Calculated properties

the reaction RhCl(CO)2* → Rh(CO)2* + Cl* on Si-terminated MnP-type RhSi(011) (axes b < a < c) by harmonic transition-state theory on optB88-vdW//rev-vdW-DF2 (remark: the same calculation in rev-vdW-DF2 missed its lab check on barriers; it probably has a faster way to split) => log10 kf(200 °C) in s⁻¹ 12.0, log10 kf(300 °C) in s⁻¹ 12.2, log10 kf(400 °C) in s⁻¹ 12.3, log₁₀(k_−1/s⁻¹), reverse step, per site with θ = 1 for each reacting adsorbate, T = 300 °C 5.0, log10 of the reaction probability per incident gas molecule at 300 °C 0.0
Langmuir–Hinshelwood reaction between MoF2* and H* giving MoF* and HF* on Mo/N-terminated beta-Mo2N(001) by harmonic transition-state theory on r²SCAN+rVV10//rev-vdW-DF2 (remark: the same calculation in rev-vdW-DF2 missed its lab check on barriers) => log10 of the forward rate constant in s⁻¹ at 200 °C, per site at unit coverages -7.0, log10 of the forward rate constant in s⁻¹ at 300 °C, per site at unit coverages -3.2, log10 of the forward rate constant in s⁻¹ at 400 °C, per site at unit coverages -0.6, log₁₀(k_−1/s⁻¹), reverse step, per site with θ = 1 for each reacting adsorbate, T = 300 °C 11.9
reaction N2H4* + Br* → NH2NH* + HBr* on the Mo(110) surface by harmonic transition-state theory on r²SCAN+rVV10//rev-vdW-DF2 (remark: the same calculation in rev-vdW-DF2 missed its lab check on barriers; only an estimate, as no saddle converged) => log10 of the forward rate constant in s⁻¹ at 200 °C, per site at unit coverages -6.5, log10 of the forward rate constant in s⁻¹ at 300 °C, per site at unit coverages -3.0, log10 of the forward rate constant in s⁻¹ at 400 °C, per site at unit coverages -0.5, log₁₀(k_−1/s⁻¹), reverse step, per site with θ = 1 for each reacting adsorbate, T = 300 °C 8.1
elementary step *IrCl(CO)3 + *AlH2 → *Ir(CO)3 + *AlH2Cl on the Ir(111) surface by harmonic transition-state theory on rev-vdW-DF2 (remark: this method missed its lab check on barriers; a bond is so stretched that an adsorbate may be little more than its pieces) => log10 of the forward rate constant in s⁻¹ at 200 °C, per site at unit coverages 9.6, log10 of the forward rate constant in s⁻¹ at 300 °C, per site at unit coverages 10.1, log10 of the forward rate constant in s⁻¹ at 400 °C, per site at unit coverages 10.5, log₁₀(k_−1/s⁻¹), reverse step, per site with θ = 1 for each reacting adsorbate, T = 300 °C -1.3
reaction Ti(CH3CH(CH3)O)4* → Ti(CH3CH(CH3)O)3* + CH3CH(CH3)O* on Si-terminated C54-TiSi2(111) precovered with 17.6 Ti per nm², 1.82 nm² of surface per periodic cell by harmonic transition-state theory on RPBE//rev-vdW-DF2 (remark: an adsorbed state may be short-lived; only an estimate, as no saddle converged; may be too fast, as any rise to the separated fragments isn't counted) => log10 kf(200 °C) in s⁻¹ 10.5, log10 kf(300 °C) in s⁻¹ 10.8, log10 kf(400 °C) in s⁻¹ 11.1
CH2C(C)C* dissociation into CH2CC* and C* on Ru(0001) by harmonic transition-state theory on RPBE//rev-vdW-DF2 => log10 kf(200 °C) in s⁻¹ 10.6, log10 kf(300 °C) in s⁻¹ 11.1, log10 kf(400 °C) in s⁻¹ 11.5, log₁₀(k_−1/s⁻¹), reverse step, per site with θ = 1 for each reacting adsorbate, T = 300 °C 4.0
CHNH2* → CHNH* + H* step on the Al-terminated γ-TiAl(110) slab by harmonic transition-state theory on rev-vdW-DF2 (remark: this method missed its lab check on barriers) => log10 kf(200 °C) in s⁻¹ 4.4, log10 kf(300 °C) in s⁻¹ 5.9, log10 kf(400 °C) in s⁻¹ 6.9, log₁₀(k_−1/s⁻¹), reverse step, per site with θ = 1 for each reacting adsorbate, T = 300 °C -1.0
reaction Ni(CH2CHCH2)(Cp)* → Ni(Cp)* + CH2CHCH2* on Si-terminated NiSi2(111) by harmonic transition-state theory on rev-vdW-DF2 (remark: this method missed its lab check on barriers; DFT didn't follow the whole path) => log10 kf(200 °C) in s⁻¹ 10.8, log10 kf(300 °C) in s⁻¹ 11.3, log10 kf(400 °C) in s⁻¹ 11.7, log₁₀(k_−1/s⁻¹), reverse step, per site with θ = 1 for each reacting adsorbate, T = 300 °C 1.2, log10 of the reaction probability per incident gas molecule at 300 °C 0.0